[r2SCAN+rVV10] HgSnCl6 (R-3), (11-23)-oriented surface: surface energy per unit area = 0.3 J m-2
[r2SCAN+rVV10] Li2PtGa (F-43m), (110)-oriented surface: surface energy per unit area = 1.2 J m-2
[DFT-r2SCAN] Li2Cu3Ge (R-3m), (0001)-oriented surface, another termination: surface energy per unit area = 1.0 J m-2
[DFT-r2SCAN] LuNiSi3 (Cmmm), (131)-oriented surface, without spin polarization: surface energy per unit area = 1.4 J m-2
[r2SCAN+rVV10] Mo3GaB3 (Cmcm), (010)-oriented surface: surface energy per unit area = 1.7 J m-2
[DFT-PBE] Rh2AlH2 (I4/mmm), (001) surface: surface energy per unit area = 1.2 J m-2
[DFT-r2SCAN] Mg3Au (P63/mmc), (11-22)-oriented surface: surface energy per unit area = 1.1 J m-2
[DFT-r2SCAN] TiAl3-type HfGa3, (001)-oriented surface: surface energy per unit area = 1.6 J m-2
[DFT-r2SCAN] RuIr (Pmma), (001)-oriented surface: surface energy per unit area = 3.0 J m-2
[r2SCAN+rVV10] HgAs2O6 (P-31m), (10-11)-oriented surface: surface energy per unit area = 1.0 J m-2
[r2SCAN+rVV10] CsBe2AlS4 (Ima2), (100) surface: surface energy per unit area = 0.3 J m-2
[DFT-PBE] LaNiAsO (P4/nmm), (102) surface, no spin (remark: perhaps lowered by a distortion): surface energy per unit area = 1.8 J m-2
[DFT-PBE] Au3Cd (I4/mmm), (114)-oriented surface: surface energy per unit area = 0.7 J m-2
[DFT-r2SCAN] Hg3Te2 (P-3m1), (11-22)-oriented surface (remark: perhaps lowered by a distortion): surface energy per unit area = 0.1 J m-2
[DFT-r2SCAN] Mg2Ga (I4/mmm), (113)-oriented surface: surface energy per unit area = 0.6 J m-2
[r2SCAN+rVV10] TlNO2 (Amm2), (111)-oriented surface: surface energy per unit area = 0.2 J m-2